Computed values

At the r2SCAN on PBEsol geometries level, structurally amorphous Ti72B18N10 (melt-quenched) (remark: a learned potential made the glass) shows a rough share of the projected density of states at the Fermi level (on Ti) of 97 %, a rough share of the projected density of states at the Fermi level (on B) of 2 % and a rough share of the projected density of states at the Fermi level (on N) of 1 %.

According to r2SCAN on PBEsol geometries, a random distribution of Ni on the Ti sublattice of titanium disilicide (Fddd, #70) (2.9 per 100 lattice sites, or 9% of the Ti sites) has a rough share of the projected density of states at the Fermi level (on Ti) of 73 %, a rough share of the projected density of states at the Fermi level (on Si) of 19 % and a rough share of the projected density of states at the Fermi level (on Ni) of 8 %.

At the r2SCAN on PBEsol geometries level, a random distribution of In on the Al sublattice of scandium trialuminide (Pm-3m, #221) (5.8 per 100 lattice sites, or 8% of the Al sites) shows a rough share of the projected density of states at the Fermi level (on Sc) of 68 %, a rough share of the projected density of states at the Fermi level (on Al) of 24 % and a rough share of the projected density of states at the Fermi level (on In) of 9 %.

According to r2SCAN on PBEsol geometries, a random distribution of Ge on the Ru sublattice of elemental ruthenium (P63/mmc, #194) (6.2 per 100 lattice sites) has a rough share of the projected density of states at the Fermi level (on Ru) of 99 % and a rough share of the projected density of states at the Fermi level (on Ge) of 1 %.

At the r2SCAN on PBEsol geometries level, randomly placed Sn atoms on Si sites in CoSi2 (Fm-3m) (2.9 per 100 lattice sites, or 4% of the Si sites) shows a rough share of the projected density of states at the Fermi level (on Co) of 77 %, a rough share of the projected density of states at the Fermi level (on Si) of 20 % and a rough share of the projected density of states at the Fermi level (on Sn) of 3 %.

At the r2SCAN on PBEsol geometries level, a random distribution of Rh on the Ni sublattice of nickel monoaluminide (Pm-3m, #221) (2.8 per 100 lattice sites, or 6% of the Ni sites) shows a rough share of the projected density of states at the Fermi level (on Ni) of 86 %, a rough share of the projected density of states at the Fermi level (on Al) of 8 % and a rough share of the projected density of states at the Fermi level (on Rh) of 6 %.

At the r2SCAN on PBEsol geometries level, a random distribution of F on the Ir sublattice of iridium (Fm-3m, #225) (2.9 per 100 lattice sites) (remark: many defects may have changed form on relaxing; not fully relaxed) shows a rough share of the projected density of states at the Fermi level (on Ir) of 99 % and a rough share of the projected density of states at the Fermi level (on F) of 1 %.

According to PBEsol, structurally amorphous Co35Al65 (melt-quenched, begun with parallel moments) (remark: a learned potential made the glass) has a rough share of the projected density of states at the Fermi level (on Co) of 91 % and a rough share of the projected density of states at the Fermi level (on Al) of 9 %.

According to r2SCAN on PBEsol geometries, chemical (antisite) disorder in dihafnium silicide (I4/mcm, #140) (long-range order parameter 0.74, where 1 is ordered and 0 random) has a rough share of the projected density of states at the Fermi level (on Hf) of 96 % and a rough share of the projected density of states at the Fermi level (on Si) of 4 %.

According to r2SCAN on PBEsol geometries, randomly placed Ag atoms on Ni sites in NiSi (Pnma) (6.2 per 100 lattice sites, or 12% of the Ni sites) has a rough share of the projected density of states at the Fermi level (on Ni) of 74 %, a rough share of the projected density of states at the Fermi level (on Si) of 21 % and a rough share of the projected density of states at the Fermi level (on Ag) of 5 %.